Calculated properties

We ran r2SCAN+rVV10 on a silver interstitial (Ag$_{i}$) in tetragonal LiTlCd$_2$Se$_4$ (No. 121) and found that its relaxation volume Ω$_{rel}$ of an interstitial silver atom is 17.3 Å^3 and its M$_{tot}$(host cell + one Ag atom) − M$_{tot}$(host cell) is 0.00 μ_B.
We ran DFT-r2SCAN on a (0001)-oriented surface of rhombohedral NiV$_3$O$_6$ (No. 148) and found that its surface energy σ is 0.96 J m-2.
We ran r2SCAN+U on triclinic NaLiCa$_2$Mn$_2$V$_4$(PO$_4$)$_6$ (No. 1) and found that its computed minimum vertical gap between the valence and conduction bands is 2.40 eV.
When a (11$\bar{2}$)-oriented surface of monoclinic Ni$_3$Pt$_7$ (No. 12) is calculated with DFT-r2SCAN, the workfunction is 5.26 eV.
When orthorhombic GaVO$_4$ (No. 63) is calculated with r2SCAN+U, the net spin moment is 0.00 μB/atom.
When Hf5Re3Hg3 (P4/mmm) is calculated with DFT-r2SCAN, the computed band gap E$_g$ is 0.00 eV.
We ran DFT-r2SCAN on tetragonal V$_8$PtSi$_7$As$_8$ (No. 115) (remark: the magnetic order is undecided) and found that its highest magnetic moment on any atom is 0.70 μ_B, its net magnetization is 0.11 T, its magnitude of the spin polarization at the Fermi level is 23 % and its FM stabilisation energy against the most favourable competing order is 6.7 meV per magnetic atom.
When trigonal Li$_5$B$_6$C$_6$ (No. 162) is calculated with DFT-r2SCAN, the net spin moment is 0.00 μB/atom.
We ran DFT-HSE06 on rhombohedral CaLa$_2$SnO$_6$ (No. 148) and found that its computed band gap E$_g$ is 5.79 eV.
When tetragonal SrGeF$_6$ (No. 84) is calculated with G₀W₀@r2SCAN (with r2SCAN's spin-orbit coupling added), the computed G0W0+SOC direct band gap is 11.07 eV and the computed offset of the smallest direct gap above the band gap in G0W0 with SOC is 0.00 eV.
When MoO2 (P21/c) is measured, the work function is 5.9 eV (photoemission spectroscopy). We ran r2SCAN+U on a (001)-oriented surface of orthorhombic MoO$_2$ (No. 60) and found that its workfunction is 5.01 eV.
When monoclinic AgZnInTe$_3$ (No. 8) is calculated with r2SCAN+rVV10, the mass density is 5.87 g/cm^3, the E$_{hull}$ (compound itself excluded from the hull) is 14 meV atom⁻¹ and the cohesive energy is 2.86 eV atom⁻¹.
When a (1$\bar{1}$0)-oriented surface of triclinic Hg$_2$NbVO$_6$ (No. 1) is calculated with r2SCAN+rVV10, the surface energy σ is 0.59 J m-2.
When La3ZnAlS7 (P6_3) is calculated with r2SCAN+rVV10, the mean atomic volume is 22.9 Å^3/atom.
We ran the study of a defect (r2SCAN, along one configuration coordinate) on N on O's site in Cu2GaAlO4 (Pc) and found that its Huang-Rhys factor of the defect is 7.9 and its acceptor emission bandwidth at RT is 0.35 eV.
We ran r2SCAN+rVV10 on a (110)-oriented surface of tetragonal Be$_2$TeSe (No. 122) and found that its surface energy σ is 0.62 J m-2.
We ran DD-r2SCANH with spin-orbit coupling on rhombohedral Ga$_5$Rh$_3$GeO$_{14}$ (No. 146) and found that its difference between the lowest direct and fundamental band gaps (E$_{dir}$ − E$_g$) in DD-r2SCANH is 0.18 eV.
We ran DFT-r2SCAN on Os3Ga2As5 (I4/mmm) and found that its formation enthalpy is -0.11 eV atom⁻¹.
When monoclinic Tl(OH)$_2$F (No. 5) is calculated with r2SCAN+rVV10, the net spin moment is 0.00 μB/atom.
When the (101) surface of NaLi4Mg4Zn5BeAl5Te20 (I-4) is calculated with DFT-r2SCAN (remark: perhaps lowered by a distortion), the surface energy σ is 0.43 J m-2.
We ran HSE06, as a correction to r2SCAN+rVV10 on a (010)-oriented surface of orthorhombic InNHF (No. 31) (atoms: as cut) and found that its IP (HSE06) is 8.92 eV and its HSE06 electron affinity is 6.50 eV.
When trigonal Na$_4$Mg$_4$GaAl$_3$H$_{24}$ (No. 163) is calculated with DFT-r2SCAN, the hole polaron level depth (ε$_{pol}$ − E$_{VBM}$) is 3.58 eV and the energy gain upon hole self-trapping is 1.39 eV.
We ran DFT-r2SCAN on AuVO4 (C2/c) and found that its computed minimum vertical gap between the valence and conduction bands is 2.16 eV.
We ran DFT-r2SCAN on triclinic AuAl$_7$W$_{12}$O$_{48}$ (No. 1) and found that its formation enthalpy is -2.45 eV atom⁻¹.
We ran DFT-r2SCAN on the (10-14) surface of Ti2CO (R-3m) and found that its workfunction is 2.71 eV.
We ran DFT-r2SCAN on NiIrSi4 (Aea2) (remark: +0.87 eV on another face) and found that its E$_{ads}$(H) − E$_{ads}$(CO) (r²SCAN) is 0.43 eV.
When orthorhombic RbBaAu$_3$ (No. 63) is calculated with DFT-r2SCAN, the formation enthalpy is -0.60 eV atom⁻¹.
We ran DFT-r2SCAN on a hydrogen interstitial (H$_{i}$) in orthorhombic Y$_3$Sc$_3$Ni$_2$ (No. 26) and found that its H binding energy (one added atom) is 0.95 eV, its relaxation volume Ω$_{rel}$ of an interstitial hydrogen atom is 2.2 Å^3 and its M$_{tot}$(host cell + one H atom) − M$_{tot}$(host cell) is -0.74 μ_B.
When a (112)-oriented surface of monoclinic YSc$_2$Ge$_6$SbTe$_{12}$ (No. 12) is calculated with r2SCAN+rVV10 (remark: perhaps lowered by a distortion), the surface energy σ is 0.51 J m-2.
We ran DFT-HSE06 on trigonal SnAs$_2$O$_6$ (No. 162) and found that its smallest HSE06 direct gap between the first and second conduction bands near the band edge (up to 5 eV) is 2.15 eV.
When a hydrogen interstitial (H$_{i}$) in orthorhombic BaSi$_3$O$_7$ (No. 40) is calculated with r2SCAN, against HSE06's band edges, the E$_C$ − E$_D$ is 2.19 eV, the defect acceptor level above the valence band edge is 4.46 eV, the deepest defect level measured from the nearest band edge is 2.19 eV and the ΔE$_{form}$(H_i, q = +1, E$_F$ = E$_{VBM}$) for a H$_2$ gas reservoir is -2.46 eV.
When a (011)-oriented surface of orthorhombic K$_2$Pt$_8$P (No. 38) is calculated with DFT-PBEsol, the surface energy σ is 1.24 J m-2.